When Hf(CH3O)(CH3)(ads) → Hf(CH3)(ads) + CH3O(ads) on HfSi(210) (Si termination, cell axes b < c < a) is calculated with RPBE//rev-vdW-DF2 (remark: this method puts whole depositions too far uphill), the energy of reaction with all species adsorbed separately is 0.88 eV.
We ran r²SCAN+rVV10 + transition-state theory with a kT/h prefactor on a Si dangling bond back-bonded to three C atoms near the Al2O3/4H-SiC(0001) interface (0.9 Å into the 4H-SiC from interface 1, the Si face, (0001), of 4H-SiC against Al2O3, total charge 0, reaction: Si-H + H′2 → Si-H′ + HH′) (remark: one path at one site in one model; the same calculation in HSE06 missed its lab check) and found that its order of magnitude, log10(k/s⁻¹), of the forward rate with zero-point vibrational energy correction at 125 °C is -8.9, its order of magnitude, log10(k/s⁻¹), of the forward rate with zero-point vibrational energy correction at 400 °C is 0.2, its common logarithm of the zero-point-corrected back-reaction rate in s⁻¹ at 125 °C is -8.7 and its common logarithm of the zero-point-corrected back-reaction rate in s⁻¹ at 400 °C is 0.4.
When the etch step (*Ge)(*Si)(*SiF)GeF + HF(g) → (*Ge)(*Si)GeF2 + *SiHF (HF breaking the Ge-Si dimer bond) on Si0.5Ge0.5(100)-2×1 with one F saturating the dangling bond of each dimer atom (reactive Ge (initial bond lengths to F, Si, Si, Ge of 1.75, 2.40, 2.47, 2.44 Å), scission of the 2.47 Å bond, 1.22 nm² supercell) is calculated with rev-vdW-DF2//r²SCAN+rVV10 (remark: not checked against measurements; one random arrangement of the alloy), the E_ads = E(surface + reactant) − E(surface) − E(reactant) is -0.51 eV and the product energy minus the sum of the isolated reactant energies is -0.72 eV.
When the band of the bend of GeH bonded to three Ge (2 modes per cell) at the reacting site before the step S-H* + MoO2Cl2 → S-MoO2Cl* + HCl on (2×1)-reconstructed Ge(100) surface with each dimer capped by one SH and one H and all SH on the same side of the row (cell area 1.3 nm²) is calculated with DFT (PBEsol), the intensity-weighted mean harmonic frequency is 522 cm^-1.
We ran r²SCAN on HSE06 geometries on a pair made of an Al substitutional on Hf and Cu in an interstitial position in monoclinic HfO2 [P2_1/c] (charge +3, spin 1/2, about C1 symmetry, nucleus: Cu with 5 O at 1.80 to 2.36 Å, 1 Al at 2.53 Å and 1 Hf at 2.68 Å, part of the defect, 3.24 Å from the atom with the most spin) (remark: transition-metal guests' couplings missed their lab check) and found that its isotropic ⁶³Cu HFCC is -2.06 MHz and its ⁶³Cu anisotropic hyperfine constant b (A∥ = a + 2b) is -2.29 MHz.
When the reaction Ni(dmap)2* → Ni(dmap)* + dmap* on Ni/Si-terminated NiSi(111) precovered with 13.0 Si per nm² (1.54 nm² cell, dmap: 1-dimethylamino-2-propoxide) is calculated with r²SCAN+rVV10//rev-vdW-DF2 (remark: the same calculation in rev-vdW-DF2 missed its lab check on clean surfaces' barriers; the search may have missed a lower arrangement of the layer), the Ea from the adsorbed reactant is 0.18 eV and the TS energy vs. gas-phase reactant is -1.71 eV.
We ran r²SCAN on r²SCAN+rVV10 geometries on one Ne atom in non-crystalline HfAl2O5 (lowest-energy solute site in one amorphous cell, centred 2.3 Å from the nearest atom of the solute-free host, minimum solute–host separation r(Ne–O) = 2.46 Å) (remark: not checked against measurements; a learned potential made the glass) and found that its ΔE_sol (free gas → dissolved state, negative if exothermic) is 0.61 eV.
When the reaction Al-O + H2 → Al-H + H-O of one molecule with one Al-O bond in amorphous Al3O3N (at one 1.79 Å bond picked as typical, with the attacked Al bonded to 2 O and 2 N, and the leaving O to 3 Al at angles of 119° and 139° to the bond) is calculated with transition-state theory on r²SCAN+rVV10 (remark: not checked against measurements; a learned potential made the glass; other bonds change too; includes the molecule's move from another atom, where it may react more easily; rough, as the saddle's unstable mode wasn't resolved; the attacked bond doesn't fully break; no tunnelling or back reaction), the log10(A/s⁻¹) at 25 °C (ZPE term included in A) is 13.2, the log10(A/s⁻¹) at 400 °C (ZPE term included in A) is 13.1 and the log10(A/s⁻¹) at 900 °C (ZPE term included in A) is 13.0.
We ran r²SCAN+rVV10//rev-vdW-DF2 on loss of one I atom from adsorbed AlHI to the surface, forming AlH* and I*, on Al-terminated Ni2Al3(10-11) (remark: this method puts whole depositions too far uphill) and found that its energy of reaction with all species adsorbed separately is -0.51 eV.
We ran transition-state theory with Eckart tunneling on r²SCAN-D4//ωB97X-D3(BJ) on the gas-phase protolysis Hf(N(CH3)2)4 + (CH3)3CNH2 → Hf((CH3)3CNH)(N(CH3)2)3 + HN(CH3)2 (remark: the same calculation in ωB97M-V missed its lab check on rates) and found that its common logarithm of the high-pressure limiting rate coefficient in cm³ molecule⁻¹ s⁻¹ at 100 °C is -16.7, its common logarithm of the high-pressure limiting rate coefficient in cm³ molecule⁻¹ s⁻¹ at 200 °C is -16.6, its common logarithm of the high-pressure limiting rate coefficient in cm³ molecule⁻¹ s⁻¹ at 300 °C is -16.5 and its common logarithm of the high-pressure limiting rate coefficient in cm³ molecule⁻¹ s⁻¹ at 400 °C is -16.3.
We ran hybrid DFT (HSE06) on a pair made of a Ge substitutional on Al and a S substitutional on N in 2H-AlN (charge -1, spin 1/2, about Cs symmetry, nucleus: N with 4 Al at 1.86 to 1.91 Å, 3.16 Å from the atom with the most spin) and found that its nitrogen-14 hyperfine interaction tensor eigenvalue closest to zero is 17.3 MHz, its intermediate-magnitude principal value of the ¹⁴N hyperfine tensor is 17.4 MHz, its A(¹⁴N) principal value (largest in magnitude) is 21.9 MHz and its core polarisation term of the ¹⁴N isotropic HFCC is -1.11 MHz.
When near-interface N_O in an a-Al2O3/a-In3GaZn2O8 stack (at a depth of 2.4 Å in amorphous In3GaZn2O8 from interface 1, with 2 Ga and 1 Zn nearest neighbors) is calculated with hybrid DFT (HSE06) (remark: one site in one model; this method missed its lab check), the 17O isotropic hyperfine interaction at the main spin-bearing atom, charge state +3 is -35.7 MHz.
We ran LAK on r²SCAN geometries on sulfur-doped 4H-SiC (P6_3mc) containing 3.0×10²¹ cm⁻³ of substitutional S_C (6.25% of that sublattice) (neutral dopants periodically arranged on hexagonal sites (4 Si neighbors, symmetry 3m), undoped lattice constants from r2SCAN, SOC omitted) (remark: not checked against measurements; the structure may be peculiar to so small a cell; another form is close in energy, and other methods may prefer it) and found that its valence-band shift ΔEv relative to the undoped crystal, aligned at the host cores is -0.094 eV, its spectral weight PKm(k) of the valence band edge state is 96 % and its S share of the VB edge is 13 %.
We ran DFT (r2SCAN) on Cl diffusion in fcc Au (bulk) (remark: this method missed its lab check) and found that its activation enthalpy of diffusion, including any defect formation enthalpy is 0.74 eV.
When an O atom (bonded to 1 In and 2 Zn at 1.94 to 2.08 Å) in amorphous In-Zn oxide (In:Zn = 2:1) (defect-free, quenched sample 7) is calculated with DFT (r2SCAN) (remark: such values missed their lab check; a learned potential made the glass), the ¹⁷O QCC (C_Q) is 6.28 MHz and the asymmetry parameter η of the electric field gradient tensor is 0.03.
We ran rev-vdW-DF2 on r²SCAN+rVV10 geometries on one triplet O2 molecule in non-crystalline Ta2O5 (most stable site in a single supercell, center 2.5 Å from the nearest unperturbed host atom, shortest guest–host distance d(O–O) = 2.65 Å) (remark: not checked against measurements; a learned potential made the glass; the search can miss sites where the gas takes an electron or reacts) and found that its ΔE_sol (free gas → dissolved state, negative if exothermic) is -0.02 eV.
When an ordered monolayer of C6H6O (R-OH → RO* + H*, R = phenyl, H* on a surface anion) on adsorbate-free GaN(10-10) (grafting density 2.43 molecules/nm², 2 per simulation cell) is calculated with optB88-vdW on rev-vdW-DF2 geometries (remark: this kind of calculation missed its lab check; such changes were mostly too negative), the work function change upon coating (vacuum level shift, no band bending) is -0.86 eV.
We ran r²SCAN molecular dynamics on the recoil ejection of TiH from the surface of initially bare TiN(100), then modified (added H: 5.6 per nm²) (kick along the outward normal to the group TiH as a whole with ligands that it shared with its neighbours, which has 4 Ti-N and 3 H-Ti bonds to the surface and whose Ti lies 2.37 Å below the highest atom, 0.71 nm² cell at 0 K, one trajectory after a recoil of 9.044 eV) and found that its PE gain (t = 8.8 fs) is 1.20 eV, its PE gain (t = 19.3 fs) is 2.35 eV, its PE gain (t = 29.8 fs) is 3.70 eV, its PE gain (t = 41.78 fs) is 5.27 eV, its PE gain (t = 57.89 fs) is 6.29 eV and its PE gain (t = 77.25 fs) is 7.01 eV.
We ran HSE06 on r²SCAN geometries on an H atom (of a hydroxyl; nearest O at 0.994 and 1.72 Å; its O has In at 2.15 Å (which has 6 O), In at 2.17 Å (5 O), In at 2.40 Å (6 O)) at interstitial H (charge +1; as a hydroxyl; nearest metals In at 2.6 Å, Ga at 2.6 Å, In at 2.7 Å, In at 3.1 Å and In at 3.2 Å) in non-crystalline In–Ga–Zn oxide with [In]:[Ga]:[Zn] = 2:1:3 (remark: such values missed their lab check, which had only other elements; a learned potential made the glass; includes a lasting rearrangement of the glass) and found that its ²H C_Q is 0.207 MHz and its asymmetry parameter η of the electric field gradient tensor is 0.06.
When Zn on Ga's site in Ga3AlP4 [P-43m] (an ordered alloy) is calculated with HSE06 + a hydrogenic model with r²SCAN's band mass (remark: not checked against measurements), the (0/-1) defect level above the top of the valence band is 0.08 eV and the (0/-1) defect level below the bottom of the conduction band is 2.21 eV.
When a freestanding (110) thin film (t = 0.21 nm) of Al2 Au1 [Fm-3m] (thickness of 1 atomic plane) is calculated with RPBE on rescaled r²SCAN geometries, the Fermi-level DOS per atom is 0.957 states/(eV atom).
When the recoil ejection of O from the surface of bare (10-10) surface of wurtzite ZnO (PKA: O with 4 O–Zn bonds to the surface, depth from topmost atom: 0.99 Å, E_PKA = 8.016 eV, direction: outward normal, cell: 1.34 nm², temperature: 0 K, one trajectory) is calculated with r²SCAN molecular dynamics, the O kinetic energy perpendicular to the surface at 57.2 fs is 0.83 eV and the O kinetic energy perpendicular to the surface at 74.89 fs is 0.53 eV.
When the reaction NH3(g) + H* → NH2* + H2(g) (exchange with a surface group; the two bonds swap partners) at a surface Si atom on H-covered 4H-SiC(11-20) (1.07 nm² cell) is calculated with r²SCAN+rVV10, the vibrational zero-point contribution to the energy barrier from the adsorbed state is -0.07 eV, the ZPE(TS) − ZPE(separated reactants) is -0.05 eV, the vibrational zero-point contribution to the adsorption energy ΔE_ads in the pre-reaction complex is 0.02 eV and the vibrational zero-point energy of the separated products relative to the separated reactants is -0.19 eV.
We ran rev-vdW-DF2//r²SCAN+rVV10 on the reaction Hf* + 4 F* + Hdmae(g) → Hf vacancy + HfF3(dmae)(g) + HF(g) (dmae = 2-dimethylaminoethoxide) at a top Hf atom (originally bonded to 6 F) on HfF4(100) (1.52 nm² cell) (remark: r2SCAN+rVV10 missed its lab check on which materials etch) and found that its overall reaction energy, normalized per atom removed is 2.44 eV.
We ran HSE06 (relaxed in HSE06) on F_O in amorphous In-Ga-Zn-O (In:Ga:Zn = 1:3:2) (in place of an O atom that had three Ga nearest neighbors at 1.87, 1.87 and 1.88 Å) (remark: a learned potential made the glass; not checked against measurements; one site in one model) and found that its Fermi level, counted upwards from the conduction band minimum, at which the ion takes two electrons and parts into a neutral O vacancy and a distant ion (charge +1) is 0.39 eV.
When near-interface Ge_In in an a-HfO2/a-In3GaZn2O8 stack (distance to interface 2 = 0.7 Å, in a-In3GaZn2O8, O coordination number 6) is calculated with TASK (remark: one site in one model; one charge is only metastable; the glass itself may hold the carrier; the same calculation in HSE06 missed its lab check), the (+1/-1) charge transition level above the VBM of amorphous In3GaZn2O8 is 2.70 eV and the (0/-1) charge transition level above the VBM of amorphous In3GaZn2O8 is 2.15 eV.
We ran PBEsol on r²SCAN geometries on vacancy-assisted Ni migration in N1 Ta1 [P-62m] (on the Ta sublattice, in a pair with one Ta vacancy) (remark: not checked against measurements; may not be converged with the cell's size) and found that its impurity–vacancy binding energy (positive if attractive) is 0.16 eV.
We ran r²SCAN+rVV10 on the reaction SiH3(NiPr2) → SiH3* + NiPr2* (dissociative adsorption) on clean Ta(110) (1.23 nm² surface cell) (remark: other bonds change too) and found that its ZPE contribution to the overall reaction energy, from the separated reactants to the product is -0.13 eV.
We ran hybrid DFT (HSE06) on a V_O defect in the vicinity of the interface between Al2O3 and the In-terminated (001) surface of InP (3.3 Å into the amorphous Al2O3 from interface 2, the lower cation-terminated (001) face of InP against Al2O3, at a site bonded to 3 Al) (remark: one site in one model; shallow levels aren't counted; a nearby site is lower; a lower state of another sort isn't counted; includes a wider rearrangement of the stack; a lower structure may be missing) and found that its stable charge state across the InP band gap is 2 e.
When an O atom (bonded to 1 In and 2 Ga; 2.56 Å from the defect) at an O vacancy (charge +2; the missing O was bonded to 1 In, 1 Ga and 2 Zn; nearest metals In at 2.2 Å, Zn at 2.3 Å, Ga at 2.5 Å, Zn at 2.6 Å and In at 3.6 Å) in non-crystalline In–Ga–Zn oxide with [In]:[Ga]:[Zn] = 3:2:1 is calculated with LAK on r²SCAN geometries (remark: such values missed their lab check; a learned potential made the glass; includes a lasting rearrangement of the glass), the ¹⁷O QCC (C_Q) is -4.52 MHz.
We ran r²SCAN+rVV10+SOC on Nb_Te point defect in suspended monolayer 2H-MoTe2 (remark: such values missed their lab check) and found that its (+1/0) defect level above the top of the valence band is 0.38 eV, its (+1/0) defect level below the bottom of the conduction band is 0.66 eV, its (+1/0) charge transition level relative to the vacuum level is -4.57 eV, its (0/-1) defect level above the top of the valence band is 0.83 eV, its (0/-1) defect level below the bottom of the conduction band is 0.21 eV and its (0/-1) charge transition level relative to the vacuum level is -4.12 eV.
We ran HSE06 (partly with r²SCAN force constants) + T-matrix and Boltzmann transport on Se on O's site in bixbyite In2O3 [Ia-3] (charge +4, Se relaxed off the site, like an interstitial beside a vacancy, no free-carrier scattering, 1e20 defects/cm³) (remark: the same calculation in r2SCAN missed its lab check on dopants that give free carriers; the defect's scattering is probably a little low) and found that its loss of lattice thermal conductivity (LTC) at 300 K is 50 % and its additional thermal resistivity at 300 K is 78 m K/kW.